Simulation summary

crystal, space group, method, remark, magnetization M [μ_B/atom]
Pr₃Sm₂Au₄, "P6₃/mcm, hexagonal", DFT-r2SCAN, 4f moments left out, 0.00
Cs3Cu2O5, C2/m, DFT-r2SCAN, the magnetic order is undecided, 0.00
Rb₂ZrF₆, "P-3m1, trigonal", r2SCAN0, -, 0.00
SrZrSe₃, "R-3, rhombohedral", r2SCAN+rVV10, -, 0.00
Ag₂AlSiO₄, "P1, triclinic", DFT-r2SCAN, -, 0.00
Li₄BaTe₃, "P4/mmm, tetragonal", DFT-r2SCAN, -, 0.00
Ca₂La₂O₅, "Cmcm, orthorhombic", DFT-r2SCAN, -, 0.00
Li₂MnN₃, "Cmc2₁, orthorhombic", DFT-r2SCAN, -, 0.00